Calculated properties

DFT-r2SCAN gives a free-standing 0.6 nm diameter [100] nanowire of CuAl2 (space group I4/mcm) (12 atoms per repeat, as Al8Cu4) (remark: partly reconstructed from the ideal cut) a density of states at the Fermi level of 0.465 states/(eV atom).
r2SCAN on PBEsol geometries gives randomly placed interstitial C atoms in CoSi (space group P213) (6.2 per 100 lattice sites) (remark: the interstitials may not be on their most stable site; a cell changed shape, which a film might not allow; not fully relaxed) a density of states at the Fermi level of 0.33 states/(eV atom).
PBEsol on rescaled r2SCAN geometries gives a freestanding nanowire (growth direction [110], diameter 1.01 nm) of CoSi2 (space group Fm-3m) (24 atoms/cell, cell formula Co8Si16) (remark: run without spin, though it may be magnetic) a density of states at the Fermi level of 0.588 states/(eV atom).
DFT-r2SCAN gives a self-supporting film (orientation (001), thickness 0.64 nm) of TiSi2 (space group Fddd) (cell axes a, b, c in order of increasing length, atomic layers: 3, adsorbate: ordered atomic N on the top side, areal density: 5.1 atoms/nm²) a density of states at the Fermi energy per conductor atom of 0.387 states/(eV atom).
PBEsol on rescaled r2SCAN geometries gives a self-supporting film (orientation (0001), thickness 1.07 nm) of Ru (space group P63/mmc) (5 layers of atoms, upper face decorated with ordered fluorine adatoms at an areal density of 7.9 nm⁻²) a density of states at the Fermi energy per conductor atom of 1.03 states/(eV atom).
LDA on PBEsol geometries predicts that chemical (antisite) disorder in Pt2Si (space group I4/mmm) (long-range order parameter S = 0.75, with 1 fully ordered and 0 fully disordered) (remark: even the perfect host changes shape in PBEsol, so it may not keep this structure; the lattice partly rebuilt itself on relaxing; a cell changed shape, which a film might not allow) has a density of states at the Fermi level of 0.36 states/(eV atom) and a per-atom energy increase over the pristine crystal of 0.198 eV atom⁻¹.
LDA on PBEsol geometries gives Si randomly substituted for Ta in TaN (space group Fm-3m) (defect-to-lattice-site ratio 2.9:100, corresponding to 6% of the tantalum positions) (remark: the perfect host distorts too) a density of states at the Fermi level of 0.30 states/(eV atom).
RPBE on rescaled r2SCAN geometries gives a self-supporting film (orientation (001), thickness 1.19 nm) of PtSi (space group Pnma) (atomic layers: 16, termination: Si on Pt (both surfaces), as-cut outer layer spacing: 0.66 Å) a density of states at the Fermi level of 0.251 states/(eV atom).